Simulation summary

When ZrPt3Si2 in P6/mmm is calculated with r2SCAN, the density of states within about 0.2 eV of the Fermi level is 0.752 states/eV per atom, the shear modulus (Hill average) is 49.53 GPa, the Young's modulus (Hill average) is 137.6 GPa, the elastic constant C11 is 255.9 GPa, the elastic constant C12 is 170.3 GPa and the elastic constant C13 is 164.1 GPa. We ran r2SCAN on NaMgIrH6 in F-43m and found that its lattice constant a is 6.820 Å, its density is 5.142 g/cm³ and its mean distance to the nearest neighbour is 1.825 Å. When B2 CoSi (biaxially strained by -0.75% in the (001) plane) is calculated with r2SCAN, the net moment is 0.46 μB/atom. When rhombohedral Ga₂AlBAs₄ in R3m, rhombohedral is calculated with AM05, the energy of formation is -0.12 eV/atom.